orthorhombic In5AlAs6 [No. 25] by r2SCAN -> electron band mass 0.03 m_0
cubic LiTaPtHg [No. 216] by rSCAN -> electron band mass 1.62 m_0
orthorhombic TeSeO6 [No. 34] by r2SCAN+D3(BJ) -> electron band mass 0.43 m_0
monoclinic HfPtS3Se [No. 8] by r2SCAN -> electron band mass 0.46 m_0
orthorhombic RbHg2InSe4 [No. 23] by LDA -> electron band mass 0.20 m_0
orthorhombic SnHf2SiO8 [No. 65] by r2SCAN -> electron band mass 0.42 m_0
cubic RbK2P [No. 225] by TASK -> electron band mass 0.29 m_0
trigonal CsRbLiGaH6 [No. 156] by PBEsol -> electron band mass 0.41 m_0
trigonal CdHfN2 [No. 156] by LDA+SOC -> electron band mass 0.21 m_0
hexagonal NaGaGe [No. 194] by PBEsol -> electron band mass 0.31 m_0
rhombohedral CsAcSSe [No. 160] by MGGAC -> electron band mass 0.60 m_0
rhombohedral Li4ZnN2 [No. 166] by HSE06 -> electron band mass 0.59 m_0
tetragonal Cd4ZnSe5 [No. 119] by LDA -> electron band mass 0.05 m_0
trigonal Mg2HgP2 [No. 156] by WC (remark: doubtful: the gap is so narrow that the bands may be inverted) -> electron band mass 0.21 m_0
orthorhombic Ba2Mg3O5 [No. 71] by r2SCAN -> electron band mass 0.52 m_0
AcSBr [P4/nmm] by r2SCAN+SOC -> electron band mass 0.64 m_0
orthorhombic Ba4PCl5 [No. 71] by vdW-DF-C09 (remark: doubtful) -> electron band mass 0.48 m_0
cubic CsNa2As [No. 225] by SCAN+rVV10 (remark: doubtful) -> electron band mass 0.13 m_0
rhombohedral AlScIn2N4 [No. 166] by PBEsol (remark: doubtful: two programs disagree under PBEsol) -> electron band mass 0.48 m_0
tetragonal AuSbO4 [No. 82] by optB88-vdW -> electron band mass 0.52 m_0
tetragonal Ca2IrH5 [No. 107] by PBEsol -> electron band mass 0.62 m_0
monoclinic NaLi3Cu4S4 [No. 12] by HSE12s -> electron band mass 0.25 m_0
RbKNa2Se2 [P4mm] by TM -> electron band mass 0.25 m_0
tetragonal Cd2GeTe4 [No. 82] by r2SCAN -> electron band mass 0.13 m_0
BaCdLa2O5 [Immm] by vdW-DF-cx -> electron band mass 0.81 m_0
Cs2Sr2PBi [P4mm] by mBEEF -> electron band mass 0.24 m_0
triclinic HgGaI4 [No. 2] by rVV10 (remark: doubtful) -> electron band mass 1.22 m_0
rhombohedral CdAlPSe [No. 160] by r2SCAN -> electron band mass 0.15 m_0
rhombohedral Cd2Ga2O5 [No. 160] by HSE06 -> electron band mass 0.22 m_0
trigonal MgAl2SnO6 [No. 164] by SOGGA11 -> electron band mass 0.56 m_0
hexagonal FrAlTe2 [No. 194] by mBEEF -> electron band mass 0.34 m_0
rhombohedral Ca3Al2S6 [No. 146] by PBEsol -> electron band mass 0.40 m_0